Calculated properties

When Pd1 Sn2 Yb1 (space group Cmcm, #63) is calculated with r2SCAN, the K_0 is 75 GPa. We ran r2SCAN on the (110) surface of Y2O2(CO3) (space group Cmcm) and found that its specific surface energy is 0.66 J/m^2. When Be7 Cu6 (space group R-3m, #166) is calculated with r2SCAN, the cell volume per atom is 9.4 Å3/atom. When Cr1 Mg1 N8 Sc3 Zr3 (space group Pmmm, #47) is calculated with r2SCAN, the reflectivity difference ΔR between polarisations at λ = 633 nm is 1 points. When I3 Nb1 O1 (space group Cm, #8) is calculated with r2SCAN+rVV10, the total magnetic moment per atom is 0.00 μB per atom. We ran r2SCAN+rVV10 on BaTeF6 (space group P21/c) and found that its shear modulus of elasticity is 20 GPa and its modulus of elasticity is 52 GPa. When La2 Pb2 Pt1 Sr2 Zn1 (space group P-4m2, #115) is calculated with r2SCAN, the calculated E_gap is 0.00 eV. When Al1 Co1 Mg1 O4 (space group P4₁22, #91) is calculated with r2SCAN+U, the K_0 is 207 GPa. When F2 O1 Sn2 (space group C2/m, #12) is calculated with r2SCAN, the electron effective mass is 1.08 m₀. When γ-MgAgSb is calculated with r2SCAN, the phonon-limited resistivity at 300 K along the most conductive direction (r2SCAN) is 33.06 μΩ cm, the maximum-to-minimum directional resistivity ratio from the r²SCAN functional is 1.00, the phonon-limited resistivity at 77 K from the Ziman formula (r2SCAN) is 6.64 μΩ cm, the r2SCAN relative temperature coefficient of the electron-phonon resistivity, d(ln ρ)/dT, at 300 K is 0.348 % per K, the electron transport lifetime τ_tr at 300 K (Drude model, r2SCAN) is 24.4 fs and the plasma energy ħω_p (r2SCAN) is 2.47 eV. We ran r2SCAN on Ag2InAlTe4 (space group I-4) (temperature: 300) and found that its κ_L along c at 300 K (r2SCAN-BTE) is 1.56 W/mK. When In4 S3 (space group Pnnm, #58) (temperature: 600, bands: hse06, carriers: holes, doping: 19) is calculated with AMSET without the carriers' screening of phonons (r2SCAN's bands fitted to HSE06's, with spin-orbit coupling), the AMSET-calculated hole mobility μ_h at 600 K is 14 cm2/V·s, the hole drift mobility along the second-best axis at T = 600 K from AMSET is 12 cm2/V·s, the polar optical phonon (POP) fraction of intrinsic hole scattering at 600 K is 94 %, the Fröhlich scattering rate for holes in the pristine material at 600 K is 231.0 per ps, the hole mobility at p = 10¹⁹ cm⁻³ and 600 K (AMSET) is 13 cm2/V·s and the AMSET-predicted p-type electrical conductivity at a carrier density of 10¹⁹ cm⁻³ and T = 600 K is 20 S/cm. When Cd2 Ge1 Hg2 S6 (space group Cc, #9) (temperature: 300) is calculated with Boltzmann equation in r2SCAN+rVV10, the average lattice thermal conductivity at 300 K from the Boltzmann transport equation with r2SCAN is 0.61 W/mK, the lowest principal lattice thermal conductivity at 300 K from the phonon Boltzmann equation with r2SCAN force constants is 0.47 W/mK, the ratio of κ_L in the most conductive direction to that in the least conductive at 300 K (Boltzmann transport, r²SCAN) is 1.49, the mean relative phonon linewidth at 300 K (dispersion-corrected r2SCAN) is 4.8 % and the off-diagonal share of the phonon thermal conductivity at 300 K (r2SCAN including dispersion interactions) is 26 %. We ran r2SCAN on C1 Ca1 N2 Ta2 (space group P6₃/mmc, #194) and found that its enthalpy of formation is -1.20 eV atom⁻¹. When Ba1 Po1 (space group P6₃/mmc, #194) is calculated with r2SCAN+rVV10, the K_0 is 29 GPa. When Cs2 Ga1 O2 (space group Ibam, #72) is calculated with r2SCAN, the crystal density is 2.44 g/cm^3, the formation energy ΔE_cp relative to the most competing phases is 127 meV atom⁻¹, the cohesion energy is 3.46 eV atom⁻¹ and the density of states at the Fermi energy is 0.27 per eV per atom. When ScTaB4 (space group P6/mmm) is calculated with r2SCAN, the enthalpy of formation is -0.94 eV atom⁻¹. We ran r2SCAN on La2W2O9 (space group P-1) and found that its total magnetic moment per atom is 0.00 μB per atom. When a (0001)-oriented Au4 Cs1 surface (space group P-6m2, #187) is calculated with r2SCAN+rVV10, the specific surface energy is 0.31 J/m^2. When Ba1 Mg3 O12 Tl1 V3 (space group Imma, #74) is calculated with Boltzmann equation in the hybrid HSE06, the fractional contribution of the wave-like channel to κ_ph at T = 300 K (BTE, HSE06 force constants) is 31.94 %, the lattice thermal conductivity anisotropy ratio κ_max/κ_min at 300 K (BTE, HSE06) is 1.08, the HSE06 Boltzmann-transport lattice thermal conductivity κ_l along the poorest-conducting direction at 300 K is 1.51 W/mK, the HSE06 average phonon linewidth-to-frequency ratio at 300 K is 4.4 % and the direction-averaged lattice thermal conductivity κ_lat at 300 K from the HSE06 phonon BTE is 1.55 W/mK. When Np1 O4 Tl1 (space group P2₁/c, #14) is calculated with HSE06, the calculated E_g^dir is 2.89 eV and the calculated band gap with SOC is 2.35 eV. We ran optB86b-vdW on anti-La2O3-type Mg₃Sb₂ and found that its crystal density is 4.02 g/cm^3 and its formation energy ΔE_cp relative to the most competing phases is -72 meV atom⁻¹. Experiment gives it a density of 4.09 g/cm³. We ran rev-vdW-DF2 on ordered GeSiBr₀.₅Cl₀.₅ (space group P-3m1, #164) and found that its total magnetic moment per atom is 0.00 μB per atom. When CaGe3Te4 (space group R3m) (temperature: 600, bands: hse06, carriers: holes, doping: 19) is calculated with AMSET without the carriers' screening of phonons (r2SCAN's bands fitted to HSE06's, with spin-orbit coupling), the AMSET-calculated hole mobility μ_h at 600 K is 35 cm2/V·s, the hole drift mobility along the second-best axis at T = 600 K from AMSET is 45 cm2/V·s, the polar optical phonon (POP) fraction of intrinsic hole scattering at 600 K is 72 %, the Fröhlich scattering rate for holes in the pristine material at 600 K is 87.2 per ps, the hole mobility at p = 10¹⁹ cm⁻³ and 600 K (AMSET) is 33 cm2/V·s and the AMSET-predicted p-type electrical conductivity at a carrier density of 10¹⁹ cm⁻³ and T = 600 K is 53 S/cm.